First-principles data

| Crystal | Space group | Case | Method | Remark | Result | experimental value |
|---|---|---|---|---|---|---|
| H⁺ fragment ion production via e⁻ + WO$_2$H → WO$_2$ + H⁺ + 2e⁻ in the gas phase | - | - | CCSD(T)//ωB97X-D3(BJ) | not checked against measurements; some of this molecule's thresholds have a large triples correction | thermochemical threshold at 0 K 16.84 eV | - |
| free-standing rutile (P42/mnm) TiO$_2$(100) slab with 6 cation layers | - | 2×2 cell, with 3 NH3 taken up on each face per 54 Å² cell | LDA on r²SCAN+rVV10 geometries | not checked against measurements | surface energy (mean of both faces, relative to the crystal and free NH3 at 0 K) -0.18 J/m2; mean NH$_3$ uptake energy per molecule, relative to the adsorbate-free film (negative if downhill) -1.407 eV | - |
| D022 tantalum trialuminide | I4/mmm, no. 139 | - | rev-vdW-DF2 in VASP | - | E$_{form}$ -0.32 eV per atom | formation enthalpy -26.1 kcal/mol (298 K) |
| H-covered Si(001)-2×1 with rebonded SB steps | - | reaction Si3H8(g) + H* → SiH3* + Si2H6(g) (exchange with a surface group; the molecule's Si atom gives one of its own H atoms to the leaving group, and takes the surface's) at a surface Si atom that is rebonded to a step, 4.73 nm² cell | r²SCAN+rVV10 | - | transition-state interatomic distance of the Si–Si bond made in the reaction 3.25 angstrom; TS bond distance Si-H, shorter of the two bonds formed in the reaction 1.58 angstrom; TS bond distance Si-H, longer of the two bonds formed in the reaction 2.01 angstrom; R(Si-Si) in the transition-state geometry, bond broken 2.93 angstrom; TS bond length of the shorter of the two Si–H bonds that are cleaved 1.53 angstrom; TS bond length of the longer of the two Si–H bonds that are cleaved 1.78 angstrom | - |
| the gas-phase ligand exchange HfI4 + AlCl3 → HfClI3 + AlCl2I | - | - | PW6B95-D3(BJ)//ωB97X-D3(BJ) | not checked against measurements | molar reaction enthalpy Δ$_r$H at T = 298 K -2.1 kJ mol⁻¹ | - |
| α-cristobalite SiO$_2$(101) with 4.9 single Si-OH groups per nm² | - | reaction O-SiH(NMe2)2* → O-SiH2(NMe2)* + MeN=CH2 (β-hydride elimination; following O-H* + SiH(NMe2)3 → O-SiH(NMe2)2* + HNMe2; the grafted Si is bonded to one O of the surface), 1.63 nm² cell | transition-state theory on ωB97M-V//r²SCAN+rVV10 | not checked against measurements; a lower path may exist | log10 k (k in s⁻¹) at 100 °C -30.2; log10 k (k in s⁻¹) at 200 °C -21.2; log10 k (k in s⁻¹) at 300 °C -15.4; log10 k (k in s⁻¹) at 400 °C -11.2 | - |
| initially bare GaN(10-10) surface at HCl coverage of 2.0 nm⁻² | - | reaction HCl(g) → HCl(surface, split or whole), 0.99 nm² cell | RPBE//r²SCAN+rVV10 | not checked against measurements | coverage-averaged reaction energy, 0 → this coverage -2.67 eV; mean reaction energy between 1.0 nm⁻² and this coverage -2.84 eV | - |
| Pd$_2$Al$_3$ | P-3m1, no. 164 | Al self-interstitial (Al$_\text{i}$) | r²SCAN + transition-state theory with r²SCAN vibrations | this method missed its lab check on diffusion in compounds | log10 of the defect diffusivity in the basal plane in cm²/s at 300 °C -10.8 | - |
| gas-phase dissociation Cu(acac)(PF3)⁺ → Cu(PF3) + acac⁺ (rearranged) | - | acac: acetylacetonato | ωB97M-V//ωB97X-D3(BJ) | not checked against measurements | E$_{diss}$ at 0 K 4.88 eV | - |
| F atom loss from gaseous GeF$_2$(NH$_2$) to form GeF(NH$_2$) | - | - | ωB97M-V//ωB97X-D3(BJ) | not checked against measurements | BDE at 0 K 3.05 eV | - |
| reaction Ru(tmm)(CO)2* → Ru(CO)2* + tmm* on Ru(0001) precovered with 9.8 O per nm² | - | 1.02 nm² cell, tmm: trimethylenemethane | RPBE//rev-vdW-DF2 | this method puts whole depositions too far uphill | energy change of the surface reaction, each species adsorbed on its own -0.29 eV | - |
| one added water molecule (whole or as two hydroxyls) in amorphous Ga-Zn oxide (Ga:Zn = 1:1) | - | at a site beside a void where it rests at charge 0 as two hydroxyls, with O bonded to Ga at 2.01 Å, Zn at 2.10 Å, Ga at 2.14 Å, and O bonded to Ga at 2.01 Å, Zn at 2.04 Å | HSE06 (relaxed in HSE06) | a learned potential made the glass; not checked against measurements, and a related check on crystals missed; one site in one model | E$_{2OH}$ − E$_{molecule}$ -0.22 eV | - |
| adsorbate-free wurtzite-type ZnO(10-10) | - | etch step HF(g) → F (on 1 Zn) + H (on 1 O) (HF splitting its H-F bond, starting over Zn and O), 1.34 nm² cell | r²SCAN+rVV10 | not checked against measurements; no saddle was found | reaction barrier relative to the initial structure of the pathway 0.00 eV | - |
| O dangling bond (backed by one Si) near the interface of SiO2 on Si(001) | - | 3.8 Å into the amorphous SiO2 from interface 1, total charge 0, reaction: O-H → bare O + H on a nearby anion | HSE06 | one path at one site in one model; a route with other bond changes is lower; not checked against measurements | E$_{TS}$ − E$_{IS}$ 2.60 eV; reverse barrier 0.25 eV | - |
| amorphous In-Ga-Zn oxide (In:Ga:Zn = 3:2:1) | - | O atom (bonded to 1 In, 1 Ga and 1 Zn; 2.90 Å from the defect) at an O vacancy holding one H (charge +1; as H on metal; the missing O was bonded to 2 In and 2 Ga; nearest metals Ga at 2.1 Å, In at 2.2 Å, In at 2.2 Å, Ga at 2.4 Å and In at 3.5 Å) | r²SCAN | not checked against measurements; a learned potential made the glass; without the cell's charged background, about 0.2 eV higher per unit of positive charge; with the core hole its sign may differ | initial-state O 1s core-level binding energy shift relative to the O average in the defect-free film -0.06 eV; initial-state O 1s core-level binding energy shift relative to the same atom in the defect-free structure 0.19 eV | - |
| a-InGaZnO$_4$ model prepared by cooling at 270 K/ps | - | O atom (bonded to 2 In and 2 Zn; 3.37 Å from the defect) at an O vacancy holding one H (charge +1; as H on metal; the missing O was bonded to 2 In and 1 Zn; nearest metals Zn at 1.9 Å, In at 2.1 Å, In at 2.3 Å, Ga at 3.2 Å and Ga at 3.3 Å) | LAK on r²SCAN geometries | such values missed their lab check; a learned potential made the glass | electric quadrupole coupling constant C_Q of the O-17 nucleus 2.72 MHz | - |
| polar o-HfO$_2$ with 6.25% of the cations replaced by Fe and 1.56% of the O sites left vacant as compensation | - | stress-free, one quasi-random Hf30Fe2O63 cell, uniform polarization reversal with the polar and spacer layers swapping roles | r²SCAN+rVV10 | not checked against measurements; another path to the same state is lower | energy barrier for polarization reversal 84.8 meV per formula unit | - |
| Y-O bond-breaking step in the wet etch of Y(OH)$_2$(H$_2$O)-OSi(OH)$_3$ (cluster model of Y silicate) by aqueous H$_2$O$_2$ (O-O bond retained) | - | 3 further explicit waters, etchant at 1 mol/L, a path on which the metal first binds the new group | ωB97M-V/SMD//B3LYP-D4 | this method missed its lab check; includes the metal's uptake of water; the metal may hold too few waters; forms with a further bridge, which can be much lower, were left out | relative Gibbs energy of the pre-reactive complex (25 °C, separated reactants as zero) -50.9 kJ mol⁻¹; Gibbs free energy of the first transition state (Y-O bond formation) relative to the separated reactants at 25 °C -29.8 kJ mol⁻¹; ΔG(INT1) at 25 °C relative to separated reactants (scissile bond intact, incoming non-water ligand coordinated to the metal) -44.9 kJ mol⁻¹; G(TS2, 2 H transfers) − G(separated reactants) at 25 °C -28.5 kJ mol⁻¹; ΔG of the second intermediate vs. separated reactants (bond intact, new ligand other than H2O on the metal, 25 °C) -61.4 kJ mol⁻¹; free energy of the third transition state (2 hydrogen transfers) relative to the isolated reactants at 25 °C -34.3 kJ mol⁻¹ | - |
| nitrogen at a Σ3 (112)[1-10] symmetrical tilt grain boundary in face-centered cubic rhodium | - | interstitial, 1.41 solute atoms per nm² | PBEsol + Landauer transport | the same calculation in r2SCAN missed its lab check on pure metals' clean boundaries; may not be converged | solute contribution to the specific grain boundary resistance -0.013 fΩ m²; RA product 0.372 fΩ m²; 1 − T̄ (T̄ = mean electron transmission probability) 46.1 %; specific Landauer conductance (per unit area) 1.238 ×10¹⁵ S/m² | - |
| gaseous ScOF | - | name: fluorooxoscandium | ωB97M-V//ωB97X-D3(BJ) | not checked against measurements | vertical IP 9.98 eV; adiabatic ionisation potential (AIP) 9.27 eV; vertical electron affinity (VEA) 1.03 eV; adiabatic electron affinity 1.11 eV; vertical detachment energy (VDE) of the anion 1.17 eV | - |
| gas-phase reaction MnCp(CO)2(PEt3) → MnCp(CO)(PEt3) + CO | - | - | a collision-limit estimate on ωB97M(2)//PBE0-D3(BJ) | not checked against measurements; the functionals disagree widely; far from the other functionals | log10 of an upper bound on the high-pressure rate constant in s⁻¹ at 200 °C -15.3; log10 of an upper bound on the high-pressure rate constant in s⁻¹ at 300 °C -9.2; log10 of an upper bound on the high-pressure rate constant in s⁻¹ at 400 °C -4.9 | - |
| a free-standing (001) film of 2 cation layers cut from monoclinic (P21/c) ZrO2 | - | in-plane lattice relaxed, with areas as cut, bare | PBEsol on r²SCAN+rVV10 geometries | not checked against measurements; the film left that phase as it relaxed, and what it became depends on the search | surface excess energy per unit area relative to the parent crystal, averaged over both sides 0.756 J/m2; energy above the bulk monoclinic (P21/c) polymorph 633.5 meV per cation; unsigned vacuum potential jump ΔV$_{vac}$ between opposite faces 0.00 eV | - |
| bare Mo(110) | - | Mo(CO)6 adsorbed on a full inhibitor layer of benzotriazole (bound by benzotriazole → C6H5N3*; 2.0 per nm²), less one molecule per cell,, 1.54 nm² cell, gas at 10 Pa | transition-state theory on optB88-vdW//r²SCAN+rVV10 | not checked against measurements; the adsorbed molecule has taken so much charge that it has all but reacted; with estimated vibrations | log10(equilibrium coverage) of the molecularly adsorbed species at 250 °C, as a fraction of sites and with reactions neglected 0.0 | - |
| tantalum | Im-3m, no. 229 | random substitution of tantalum by silicon, 3.0 per 100 lattice sites | PBEsol | - | minimum interatomic distance r$_{min}$ for Si-Si pairs 3.21 angstrom; closest Si···Ta contact 2.69 angstrom; minimum interatomic distance r$_{min}$ for Ta-Ta pairs 2.77 angstrom | - |